First-principles data

crystal, symmetry, functional, remark, result
Ba4Zn, I4/mmm, HSE06, -, c33 14.95 GPa; c44 6.65 GPa; Poisson's ratio (Hill) 0.239; vL (polycrystal) 2.260 km/s; transverse elastic wave velocity in the polycrystal 1.323 km/s; Debye temperature ΘD from the average sound velocity 115.7 K
ordered AlTlTe₀.₅Se₁.₅, #156, PBEsol, -, c33 75.84 GPa; c44 26.56 GPa; Poisson's ratio (Hill) 0.297; vL (polycrystal) 3.361 km/s; transverse elastic wave velocity in the polycrystal 1.806 km/s; Debye temperature ΘD from the average sound velocity 207.1 K
Ta₄C₂PS, #187, PBEsol, -, c33 382.2 GPa; c44 153.4 GPa; Poisson's ratio (Hill) 0.277; vL (polycrystal) 5.669 km/s; transverse elastic wave velocity in the polycrystal 3.149 km/s; Debye temperature ΘD from the average sound velocity 441.1 K
YFeB2O6, R-3, PBEsol, not the ground state, c33 187.8 GPa; c44 64.27 GPa; highest spin moment of any atom 3.982 μ_B; Poisson's ratio (Hill) 0.320; vL (polycrystal) 7.715 km/s; transverse elastic wave velocity in the polycrystal 3.972 km/s
Co₃CuAl₄, #123, PBEsol, -, c33 248.6 GPa; c44 139.4 GPa; Poisson's ratio (Hill) 0.245; vL (polycrystal) 7.157 km/s; transverse elastic wave velocity in the polycrystal 4.160 km/s; Debye temperature ΘD from the average sound velocity 606.4 K
LiAlC₂O₆, #148, PBEsol, -, c33 120.6 GPa; c44 24.18 GPa; Poisson's ratio (Hill) 0.232; vL (polycrystal) 7.294 km/s; transverse elastic wave velocity in the polycrystal 4.309 km/s; Debye temperature ΘD from the average sound velocity 691.5 K
KNa₂Ag₃SbP, #160, PBEsol, -, c33 49.82 GPa; c44 17.62 GPa; Poisson's ratio (Hill) 0.277; vL (polycrystal) 3.331 km/s; transverse elastic wave velocity in the polycrystal 1.851 km/s; Debye temperature ΘD from the average sound velocity 211.5 K
Zr₃Mo₂, #166, PBEsol, -, c33 234.0 GPa; c44 52.82 GPa; direction-averaged ωp 4.248 eV; intraband plasma energy for polarisation parallel to the c axis 5.280 eV; orientation-averaged ρλ product 10.64 10⁻¹⁶ Ω m²; in-plane ρ0 × λ (⊥ c) 13.76 10⁻¹⁶ Ω m²
YNi₃Cu₂, #191, PBEsol, -, c33 293.6 GPa; c44 68.77 GPa; Poisson's ratio (Hill) 0.302; vL (polycrystal) 5.564 km/s; transverse elastic wave velocity in the polycrystal 2.962 km/s; Debye temperature ΘD from the average sound velocity 414.4 K
Ca₂RuGa₃, #166, PBEsol, -, c33 172.2 GPa; c44 60.34 GPa; direction-averaged ωp 4.049 eV; ab-plane unscreened plasma frequency 4.200 eV; intraband plasma energy for polarisation parallel to the c axis 3.729 eV; orientation-averaged ρλ product 14.14 10⁻¹⁶ Ω m²
La₂PtAl₃, #166, PBEsol, -, c33 142.4 GPa; c44 47.00 GPa; direction-averaged ωp 4.098 eV; ab-plane unscreened plasma frequency 3.909 eV; intraband plasma energy for polarisation parallel to the c axis 4.452 eV; orientation-averaged ρλ product 16.18 10⁻¹⁶ Ω m²
CaHgO₂, #166, r2SCAN, -, c33 263.6 GPa; c44 2.10 GPa; Poisson's ratio (Hill) 0.402
Sr2PtH4, I4/mmm, LDA+SOC, -, c33 95.82 GPa; c44 25.04 GPa; Poisson's ratio (Hill) 0.269; vL (polycrystal) 3.743 km/s; transverse elastic wave velocity in the polycrystal 2.105 km/s; Debye temperature ΘD from the average sound velocity 293.0 K
LiCaCl3, R3c, PBEsol, -, c33 39.59 GPa; c44 14.60 GPa; Poisson's ratio (Hill) 0.298; vL (polycrystal) 4.486 km/s; transverse elastic wave velocity in the polycrystal 2.406 km/s; Debye temperature ΘD from the average sound velocity 282.9 K
WTe₃Se₈, #166, rVV10, -, c33 36.89 GPa; c44 5.73 GPa; max. Γ phonon freq. (computed cell) 195.0 cm-1; Poisson's ratio (Hill) 0.319
WTi₂SiC₄, #156, PBEsol, -, c33 294.4 GPa; c44 43.67 GPa; Poisson's ratio (Hill) 0.365; vL (polycrystal) 6.775 km/s; transverse elastic wave velocity in the polycrystal 3.121 km/s; Debye temperature ΘD from the average sound velocity 455.2 K
CaPtAl, #189, PBEsol, -, c33 152.1 GPa; c44 48.76 GPa; Poisson's ratio (Hill) 0.323; vL (polycrystal) 4.366 km/s; transverse elastic wave velocity in the polycrystal 2.233 km/s; Debye temperature ΘD from the average sound velocity 277.7 K
TiRhZn, #99, PBEsol, -, c33 206.2 GPa; c44 78.91 GPa; direction-averaged ωp 2.870 eV; ab-plane unscreened plasma frequency 3.426 eV; intraband plasma energy for polarisation parallel to the c axis 1.111 eV; orientation-averaged ρλ product 20.77 10⁻¹⁶ Ω m²
LaAgZnGa₂, #119, PBEsol, -, c33 129.4 GPa; c44 53.40 GPa; direction-averaged ωp 5.342 eV; ab-plane unscreened plasma frequency 5.005 eV; intraband plasma energy for polarisation parallel to the c axis 5.959 eV; orientation-averaged ρλ product 13.94 10⁻¹⁶ Ω m²
NbTaCN, #157, PBEsol, -, c33 637.1 GPa; c44 151.3 GPa; Poisson's ratio (Hill) 0.284; vL (polycrystal) 6.726 km/s; transverse elastic wave velocity in the polycrystal 3.695 km/s; Debye temperature ΘD from the average sound velocity 541.8 K
ScTa2Ga4, I4/mmm, PBEsol, -, c33 268.5 GPa; c44 74.17 GPa; Poisson's ratio (Hill) 0.258; vL (polycrystal) 5.038 km/s; transverse elastic wave velocity in the polycrystal 2.879 km/s; Debye temperature ΘD from the average sound velocity 371.6 K
Sr₄PbO₅, #79, PBEsol, -, c33 156.6 GPa; c44 46.33 GPa; Poisson's ratio (Hill) 0.259; vL (polycrystal) 5.042 km/s; transverse elastic wave velocity in the polycrystal 2.876 km/s; Debye temperature ΘD from the average sound velocity 370.5 K
Hf4Cr, I4/m, r2SCAN, -, c33 221.6 GPa; c44 39.22 GPa; Poisson's ratio (Hill) 0.366; vL (polycrystal) 3.482 km/s; transverse elastic wave velocity in the polycrystal 1.602 km/s; Debye temperature ΘD from the average sound velocity 197.9 K
HfWGe₂Si₂, #99, PBEsol, -, c33 303.6 GPa; c44 169.4 GPa; direction-averaged ωp 4.781 eV; ab-plane unscreened plasma frequency 5.315 eV; intraband plasma energy for polarisation parallel to the c axis 3.474 eV; orientation-averaged ρλ product 15.67 10⁻¹⁶ Ω m²
ordered Hf₀.₅Zr₀.₅STe, #156, optB88-vdW, -, c33 32.58 GPa; c44 5.80 GPa; Poisson's ratio (Hill) 0.280
Hg₄LaCd, #123, PBEsol, -, c33 94.56 GPa; c44 14.98 GPa; Poisson's ratio (Hill) 0.433
ordered In₀.₅Ga₀.₅As₀.₇₅Sb₀.₂₅, #160, PBEsol, -, c33 111.5 GPa; c44 26.79 GPa; Poisson's ratio (Hill) 0.279; empirically estimated Vickers hardness 4.463 GPa; vL (polycrystal) 4.177 km/s; transverse elastic wave velocity in the polycrystal 2.314 km/s
YZrNi4Al2, P-6m2, PBEsol, -, c33 175.3 GPa; c44 48.99 GPa; Poisson's ratio (Hill) 0.317; vL (polycrystal) 5.559 km/s; transverse elastic wave velocity in the polycrystal 2.879 km/s; Debye temperature ΘD from the average sound velocity 388.2 K
CsLiTe, #187, PBEsol, -, c33 31.52 GPa; c44 10.02 GPa; Poisson's ratio (Hill) 0.240; vL (polycrystal) 2.848 km/s; transverse elastic wave velocity in the polycrystal 1.666 km/s; Debye temperature ΘD from the average sound velocity 166.4 K
SrMgZn₂Ge₂, #164, PBEsol, -, c33 59.18 GPa; c44 31.52 GPa; Poisson's ratio (Hill) 0.280; vL (polycrystal) 4.206 km/s; transverse elastic wave velocity in the polycrystal 2.325 km/s; Debye temperature ΘD from the average sound velocity 283.3 K
ZrNbGe2Sb2, P4mm, HSE06, -, c33 262.1 GPa; c44 91.95 GPa; Poisson's ratio (Hill) 0.199; vL (polycrystal) 5.553 km/s; transverse elastic wave velocity in the polycrystal 3.403 km/s; Debye temperature ΘD from the average sound velocity 413.4 K
CaAsS₃, #148, rVV10, -, c33 31.16 GPa; c44 9.77 GPa; max. Γ phonon freq. (computed cell) 384.0 cm-1; Poisson's ratio (Hill) 0.256